{"compound": "amorphous InGaO_x (In/Ga = 1/2)", "system": "O atom (bonded to 3 Ga; 3.13 Å from the defect) at an O vacancy (charge 0; the missing O was bonded to 2 In and 2 Ga; nearest metals In at 1.8 Å, Ga at 2.1 Å, Ga at 2.1 Å, In at 2.6 Å and Ga at 3.3 Å)", "method": "r2SCAN", "remark": "not checked against measurements; a learned potential made the glass; with the core hole its sign may differ", "ΔEB(O 1s, initial state) with respect to the pristine-film O average [eV]": 0.48, "initial-state contribution to the O 1s binding energy shift, referenced to the same atom with no defect present [eV]": 0.28}
{"compound": "amorphous In-Ga-Zn oxide (In:Ga:Zn = 5:1:6)", "system": "O atom (neighbours Zn at 1.97 Å (which has 5 O), In at 2.20 Å (6 O), In at 2.27 Å (4 O), In at 2.28 Å (5 O); 3.11 Å from the defect) at an O vacancy holding one H (charge 0; as H on metal; the missing O was bonded to 2 In and 2 Zn; nearest metals Zn at 1.9 Å, In at 2.0 Å, In at 2.0 Å, Zn at 2.3 Å and Zn at 3.1 Å)", "method": "HSE06 on r2SCAN geometries", "remark": "not checked against measurements; a learned potential made the glass; it may ionize in a larger cell; this form is never the stable one in HSE06", "isotropic hyperfine interaction constant of the ¹⁷O nucleus [MHz]": -79.0, "smallest-magnitude ¹⁷O A-tensor principal component [MHz]": -61.0, "intermediate-magnitude ¹⁷O A-tensor principal component [MHz]": -62.0, "principal value of A(¹⁷O) with the largest magnitude [MHz]": -115}
{"compound": "GaAlAs2 (P-4m2) with S on 6.25% of the As sites (1.4×10²¹ cm⁻³)", "system": "ordered alloy, periodic array of neutral dopants, at the undoped r2SCAN lattice, no spin-orbit coupling", "method": "LAK on r2SCAN geometries", "remark": "not checked against measurements", "doping-induced valence band edge shift (aligned at the host cores) [eV]": -0.129, "spectral weight PKm(k) of the valence band edge state [%]": 94, "S character at the top of the valence band [%]": 1.9, "change in CBM energy due to doping, with the host atom cores as reference [eV]": -0.147, "CBM spectral weight [%]": 96, "projection of the CBM state onto S [%]": 3.3}
{"compound": "substitutional beryllium on an iridium site in a-Ir₄₅Ta₅₅", "system": "average over sites", "method": "r2SCAN", "remark": "a learned potential made the glass", "local moment on the Be atom [μ_B]": 0, "nearest-neighbor distance of Be [Å]": 2.42}
{"compound": "beta-gallium oxide", "system": "Br(O), charge +2, spin 1/2, on the O site with 3 Ga at a mean 1.91 Å, about C1 symmetry, nucleus: Ga with 5 O at 1.90 to 2.05 Å and 1 Br at 2.64 Å, 4.91 Å from the atom with the most spin", "method": "HSE06", "remark": "this charge is never the stable one; the isotropic part lacks core polarization", "smallest-magnitude principal value of the ⁶⁹Ga hyperfine tensor [MHz]": -14.1, "⁶⁹Ga principal hyperfine coupling constant (second largest in magnitude) [MHz]": -24.1, "largest-magnitude principal value of the ⁶⁹Ga hyperfine tensor [MHz]": -24.6}
{"compound": "bare WC(0001), ending in W", "system": "ordered monolayer of the amine C18H39N (R-NH2 → RNH2*, R = octadecyl)", "method": "BEEF-vdW on rev-vdW-DF2 geometries", "remark": "not checked against measurements; a small difference, which magnifies errors", "ΔE_rxn per additional molecule for a coverage change from 3.90 to 4.55 nm⁻² (exothermic if negative) [eV]": -1.7, "ΔE_rxn per additional molecule for a coverage change from 4.55 to 5.47 nm⁻² (exothermic if negative) [eV]": -1.9}
{"compound": "amorphous Ga-Zn oxide (Ga:Zn = 5:1)", "system": "Ga atom (neighbours O at 1.94, 1.95, 2.06 and 2.12 Å; H at 1.53 Å; nearest metal Ga at 3.06 Å; 1.53 Å from the defect) at an O vacancy holding two H (charge 0; as two H on metals; the missing O was bonded to 3 Ga; nearest metals Ga at 1.9 Å, Ga at 2.1 Å, Ga at 2.6 Å, Ga at 3.0 Å and Ga at 3.4 Å)", "method": "HSE06 on r2SCAN geometries", "remark": "such values missed their lab check; a learned potential made the glass", "NQCC C_Q for Ga-71 [MHz]": -27.0, "asymmetry parameter of the nuclear quadrupole interaction": 0.81}
{"compound": "C", "space_group": "Fd-3m", "system": "Ni on C's site, charge 0, spin 1, about C3v symmetry, nucleus: C with 3 C at 1.51 Å and 1 Ni at 1.77 Å, 1.77 Å from the atom with the most spin", "method": "HSE06", "A_iso(¹³C) [MHz]": -11.0, "dipolar part of the ¹³C hyperfine interaction, (A∥ − A_iso)/2 [MHz]": -2.30, "spin-up minus spin-down electron count in the atom's Voronoi cell [electrons]": -0.041, "l = 0 projected spin population in the atom's PAW sphere [electrons]": -0.004, "l = 1 component of the spin population in the atom's PAW sphere [electrons]": -0.036}
{"compound": "reaction Si2H6* → 2 SiH3* on Co/Si-terminated CoSi(100) precovered with 1.9 (Cp) per nm²", "system": "lateral cell area: 1.56 nm²", "method": "r2SCAN+rVV10//rev-vdW-DF2", "remark": "the same calculation in rev-vdW-DF2 missed its lab check on clean surfaces' barriers; the slab's lower magnetic state isn't used", "reverse activation barrier from the separately adsorbed products [eV]": 1.03, "TS energy vs. gas-phase reactant [eV]": -2.09}
{"compound": "bare (111)-oriented Cu", "system": "band of the bend of CH bonded to two C and Ru (mixed with the C-C stretch of CH bonded to two C and Ru; the highest in wavenumber of 6 such; 2 modes per cell) at the reacting site after the step RuCp2 → Ru(C5H5)* + C5H5*, A_cell = 0.9 nm²", "method": "PBEsol", "remark": "such values missed their lab check in r2SCAN+rVV10; the product may have lower forms", "harmonic vibrational frequency (intensity-weighted average) [cm-1]": 1384}
{"compound": "germanium (100) surface in the 2×1 reconstruction with one bromine atom at each end of every dimer", "system": "etch step (*Ge)2(*GeBr)GeBr + HF(g) → (*Ge)2GeBrF + *GeHBr (HF breaking the Ge-Ge dimer bond), 1.28 nm² slab model", "method": "RPBE//r2SCAN+rVV10", "remark": "not checked against measurements", "energy of adsorption before reaction (negative = favourable) [eV]": 0.28, "relative energy of the product (separated reactants = 0) [eV]": 1.24, "energy change on forming the product from the separated reactants at the most favourable site identified [eV]": 1.27}
{"compound": "adsorbed CN on Al/Ru-terminated RuAl(110)", "method": "r2SCAN+rVV10//rev-vdW-DF2", "remark": "the same calculation in rev-vdW-DF2 missed its lab check; the slab's lower magnetic state isn't used", "ΔE_form with CH₄, NH₃ and H₂ gases as the energy reference [eV]": 1.86}
{"compound": "rutile titanium dioxide", "space_group": "P4₂/mnm", "system": "V(O), μ_tot(q = +1) = 1 μB, μ_tot(q = 0) = 2 μB", "method": "HISS + one-dimensional multiphonon theory with HSE06 coupling", "remark": "depends on the cell's size; from an extrapolated curve; other routes probably dominate; such values missed their lab check badly, and real capture can be far faster", "electron capture cross section by direct multiphonon emission at 300 K for the defect in charge state +1 [cm²]": 2.1e-15}
{"compound": "Ti(0001) (clean surface)", "system": "ordered monolayer of the thiol C4H10S (R-SH → RS* + ½ H2, R = butyl), coverage 4.49 molecules nm⁻², 1 per surface cell", "method": "rev-vdW-DF2", "remark": "r2SCAN+rVV10's magnetism here may be an artefact; without spin, though the layer may be magnetic", "number of gauche dihedrals in the tail chains [per cell]": 0, "number of adsorbate–surface bonds averaged over the molecules [per molecule]": 3, "bond length ⟨r(S_mol–Ti_surf)⟩ [Å]": 2.41}
{"compound": "silicon-rich a-SiN:H ([H] = 13 at.%, cell composition Si₅₂N₅₆H₁₆)", "system": "reaction Si-Si + H2 → Si-H + H-Si of one molecule with one Si-Si bond, one scissile bond of 2.26 Å chosen for a low-energy transition state, 3 N and 1 Si around the attacked Si, 3 N and 1 Si around the leaving Si at 96°, 109° and 122° to the scissile bond", "method": "r2SCAN on r2SCAN+rVV10 geometries", "remark": "not checked against measurements; the glass is a bond-switching model", "ΔE(free molecule + empty glass → pre-reaction complex) [eV]": -0.04}
{"compound": "hexagonal germanium dioxide", "system": "P(Ge)-Al(Ge) complex, charge +1, spin 1/2, about C1 symmetry, nucleus: Ge with 4 O at 1.73 to 1.75 Å, 3.99 Å from the atom with the most spin", "method": "HSE06", "remark": "HSE06, which gave the structure, may spread the hole too far; the isotropic part lacks core polarization", "principal HFCC A(⁷³Ge), smallest in magnitude [MHz]": 3.17, "intermediate-magnitude principal value of the ⁷³Ge hyperfine tensor [MHz]": 3.46, "germanium-73 hyperfine interaction along the principal axis of strongest coupling [MHz]": 3.57}
{"compound": "diffusion of the pair of substitutional Ta and a vacancy on Ni sites along the Σ5 (310)[001] symmetric tilt grain boundary in CsCl-type NiAl", "method": "PBEsol", "remark": "not checked against measurements", "segregation energy of the defect from the NiAl lattice interior (negative = trapped at the boundary) [eV]": -2.16}
{"compound": "silicon substituting for indium together with added hydrogen near the amorphous HfO₂/amorphous In₂O₃ interface", "system": "a-In₂O₃ side of interface 1, d = 3.1 Å", "method": "r2SCAN", "remark": "one site in one model; includes a wider rearrangement of the stack; its depth differs with its charge; not checked against measurements", "binding energy of H relative to interstitial H at 4.9 Å into the amorphous In₂O₃, positive for bound, EF at the a-In₂O₃ VBM [eV]": -0.25, "H binding energy relative to interstitial H 4.9 Å into a-In₂O₃, positive if bound, EF at midgap of a-In₂O₃ [eV]": -0.35}
{"compound": "near-interface C interstitial in nitrided SiO₂/4H-SiC on the polar faces", "system": "5.4 Å into the 4H-SiC from interface 2, the C face, (000-1), of 4H-SiC against nitrided SiO2, bonded to 1 C + 2 Si at charge +2, bonded to 4 Si at charge -2, Fermi level at the VBM of 4H-SiC, against graphite", "method": "r2SCAN", "remark": "one site in one model; the defect moves or rebonds away from this site; its depth differs with its charge; not checked against measurements", "ΔHf (q = -2) [eV]": 11.23}
{"compound": "fluorinated wurtzite ZnO(10-10), with 11.9 F per nm²", "system": "C atom (bonded to 2 C and N) of intact adsorbed aniline, coverage 0.75 per nm²", "method": "r2SCAN ΔSCF on r2SCAN+rVV10 geometries", "remark": "its lab check passed, but had no case like this; the surface is metastable, as it has a lower form; a bond of the surface opens", "binding energy Eb of the carbon 1s level with respect to the vacuum level of the surface without adsorbates (calibrated to one measured line) [eV]": 292.21}
{"compound": "amorphous In-Zn oxide (In:Zn = 1:2)", "system": "Zn atom (bonded to 5 O; 3.90 Å from the defect) at an O vacancy holding one H (charge -1; as H on metal; the missing O was bonded to 4 Zn; nearest metals Zn at 1.7 Å, Zn at 1.7 Å, Zn at 1.9 Å, Zn at 2.3 Å and Zn at 3.2 Å)", "method": "LAK on r2SCAN geometries", "remark": "such values missed their lab check; a learned potential made the glass; it may ionize in a larger cell; metals trap two of the electrons, and in HSE06 such forms are almost never as stable as charge +1", "⁶⁷Zn NQCC (C_Q) [MHz]": 14.0}
{"compound": "amorphous In-Ga-Zn oxide (In:Ga:Zn = 1:1:2)", "system": "O atom (bonded to 2 Ga and 1 Zn; 1.76 Å from the defect) at interstitial H (charge +1; as a hydroxyl; nearest metals Zn at 2.4 Å, Zn at 2.6 Å, Ga at 2.6 Å, In at 2.8 Å and Ga at 2.8 Å)", "method": "LAK on r2SCAN geometries", "remark": "such values missed their lab check; a learned potential made the glass", "¹⁷O quadrupolar coupling constant C_Q [MHz]": 3.68}
{"compound": "Si₂N₂O (disilicon dinitride oxide)", "space_group": "Cmc2₁", "system": "B(Si)-Al(Si) complex, charge 0, spin 1, about C1 symmetry, nucleus: Si with 1 O at 1.62 Å and 3 N at 1.66 to 1.82 Å, 3.23 Å from the atom with the most spin", "method": "HSE06", "spin-up minus spin-down electron count in the atom's Voronoi cell [electrons]": -0.008, "l = 0 projected spin population in the atom's PAW sphere [electrons]": -0.003, "l = 1 component of the spin population in the atom's PAW sphere [electrons]": -0.009}
{"compound": "amorphous InGaZnO₄ quenched at 3 K/ps", "system": "O atom (bonded to 1 In, 1 Ga and 1 Zn; 3.76 Å from the defect) at interstitial H (charge -1; as H on metal; nearest metals Zn at 1.6 Å, Ga at 1.7 Å, Zn at 3.0 Å, Ga at 3.2 Å and In at 3.3 Å)", "method": "r2SCAN", "remark": "such values missed their lab check; a learned potential made the glass; usually not the lowest form at this charge", "¹⁷O quadrupolar coupling constant C_Q [MHz]": 6.38, "asymmetry parameter of the nuclear quadrupole interaction": 0.36}
{"compound": "amorphous InGaO_x (In/Ga = 1/1)", "system": "Ga atom (bonded to 6 O at 1.86 to 2.21 Å), sample 6, generated by quenching, no defect introduced", "method": "r2SCAN with semicore states", "remark": "such values missed their lab check; a learned potential made the glass", "NQCC C_Q for Ga-71 [MHz]": -23.6}
{"compound": "InF3(01-12)", "system": "ligand transfer F* + SnCl4 → Cl* + SnFCl3, which hands Cl to a top In atom (originally bonded to 6 F), 1.17 nm² cell", "method": "rev-vdW-DF2//r2SCAN+rVV10", "remark": "r2SCAN+rVV10 missed its lab check on barriers; a higher saddle may lie on the way; a lower path may exist; the barrier may be largely the molecule's release from another site; the saddle may be that of another motion", "ΔE‡ relative to the adsorbed state [eV]": 0.85, "relative energy of the transition state, with the separated reactants as zero [eV]": -0.35, "activation energy of the reverse reaction, measured from an intermediate [eV]": 0.44}
{"compound": "outward migration of nitrogen at Rh(100)", "system": "adsorbed nitrogen at 5.2 atoms per nm² (3 per cell), only the most loosely bound atom below the surface, moving from its most favorable site between 2.15 and 4.3 Å deep to the most favorable one at most 2.15 Å deep", "method": "rev-vdW-DF2", "remark": "not checked against measurements", "effective barrier for the overall process, ZPE not included [eV]": 1.19, "ΔZPE‡ [eV]": 0, "attempt frequency at 300 °C [s⁻¹]": 5.9e+12}
{"compound": "adsorbate-free α-Al₂O₃(11̄02)", "system": "ordered monolayer of the alcohol C8H18O (R-OH → RO* + H*, R = octyl, H* on a surface anion), coverage 4.11 molecules nm⁻², 1 per surface cell", "method": "BEEF-vdW on rev-vdW-DF2 geometries", "remark": "not checked against measurements", "reaction energy per molecule relative to the uncoated surface and gas-phase molecules (negative = favorable) [eV]": -1.92}
{"compound": "Sn-doped SrHfO₃ perovskite (4 Sn replacing Hf per 8 f.u.)", "system": "one stress-free quasi-random supercell, space group: P1̄, pseudocubic axes: a ≤ b ≤ c, single domain, temperature: 0 K, strain: fixed", "method": "PBEsol", "remark": "the same calculation in r2SCAN+rVV10 missed its lab check", "static relative permittivity εr (lowest principal value)": 20.2, "intermediate principal static dielectric constant": 22.0, "max. principal static k-value": 23.4}
{"compound": "Ni₂Si (dinickel silicide)", "space_group": "Pnma", "system": "random distribution of F on the Ni sublattice, concentration 9% on the nickel sublattice, 6.2 per 100 sites overall, frozen ions, orientationally averaged", "method": "r2SCAN + Kubo-Greenwood on PBEsol geometries", "remark": "many defects may have changed form on relaxing", "residual electrical resistivity [uOhm cm]": 121, "ratio of residual resistivity ρ0 to defect content [μΩ cm per % of sites]": 19}
{"compound": "bare (0001)-oriented Ru", "system": "band of the rock of CH3 bonded to C (mixed with the skeletal bend at CH bonded to two C and O; the 4th highest in wavenumber of 4 such; one mode per cell) at the reacting site after the step AlMe2(OiPr) → AlMe(OiPr)* + Me*, A_cell = 1.0 nm²", "method": "r2SCAN+rVV10", "remark": "not checked against measurements; the product may have lower forms", "infrared band strength per cell for out-of-plane polarisation [km/mol]": 0.2}
{"compound": "lone Cr adatom at a square-microfaceted A step on Co(0001)", "method": "r2SCAN+rVV10", "remark": "this method missed its lab check on metal adatoms; functionals disagree on its spin", "adsorption energy of the adatom attached to the step from the lower terrace, free-atom reference (negative = bound) [eV]": -3.337}